DFT results

K$_2$Tl$_2$HgBr$_6$ in C2/m, no. 12 was studied in r²SCAN+rVV10 shifted to the HSE06 gap, where its RI at 589 nm (vibration direction 27° from a) equals 2.00, its refractive index n$_b$ at 589 nm equals 2.12 and its refractive index at 589 nm at 47° to the c axis equals 2.16. Within r²SCAN+rVV10 shifted to the HSE06 gap, CuAuGa$_2$Te$_4$ in I-4, no. 82 is found to have a refractive index at 589 nm (E ⊥ c) of 4.39 and a n$_c$(589 nm) of 4.24. scheelite-type LaAsO$_4$ was studied in r²SCAN shifted to the HSE06 gap, where its refractive index at 589 nm (E ⊥ c) equals 1.89 and its n$_c$(589 nm) equals 1.88. Ce$_2$(CN$_2$)N$_2$ in P-3m1, no. 164 was studied in r²SCAN shifted to the HSE06 gap, where its refractive index at 589 nm (E ⊥ c) equals 3.18 and its n$_c$(589 nm) equals 3.46. Within r²SCAN+rVV10 shifted to the HSE06 gap, Rb$_2$PtI$_4$Br$_2$ in I4/mmm, no. 139 is found to have a refractive index at 589 nm (E ⊥ c) of 3.09 and a n$_c$(589 nm) of 2.56. Within r²SCAN+U shifted to the HSE06 gap, CsRbWF6 in P-31c is found to have a refractive index at 589 nm (E ⊥ c) of 1.48 and a n$_c$(589 nm) of 1.46. orthorhombic potassium rhenium sulfide (K3ReS4) in Cmc21 was studied in r²SCAN+rVV10 shifted to the HSE06 gap, where its a-axis refractive index at 589 nm equals 1.40, its refractive index n$_b$ at 589 nm equals 1.48 and its n$_c$(589 nm) equals 1.52. LiTiO(PO4) in P-1 was studied in r²SCAN shifted to the HSE06 gap, where its RI at 589 nm (vibration direction 35° from a) equals 1.83, its refractive index at 589 nm at 26° to the c axis equals 1.84 and its refractive index n at 4° from [010] (λ = 589 nm) equals 2.04. Within r²SCAN shifted to the HSE06 gap, monoclinic Cs2EuP2O7 in C2/c is found to have a refractive index at 589 nm normal to the ab plane of 1.64, an a-axis refractive index at 589 nm of 1.66 and a refractive index n$_b$ at 589 nm of 1.66. Within r²SCAN+rVV10 shifted to the HSE06 gap, SbI$_3$Cl$_8$ in P-1, no. 2 is found to have a refractive index n at 30° from [010] (λ = 589 nm) of 1.87, a refractive index at 589 nm at 22° to the c axis of 2.49 and a RI at 589 nm (vibration direction 40° from a) of 2.65. Within r²SCAN+U shifted to the HSE06 gap, Ca$_2$MnV$_2$O$_8$·2H$_2$O in P-1, no. 2 is found to have a refractive index at 589 nm at 14° to the c axis of 1.93, a refractive index n at 35° from [010] (λ = 589 nm) of 1.95 and a RI at 589 nm (vibration direction 14° from a) of 2.00. Hg2SnCl2 in R-3m was studied in r²SCAN+rVV10 shifted to the HSE06 gap, where its refractive index at 589 nm (E ⊥ c) equals 2.91 and its n$_c$(589 nm) equals 2.99.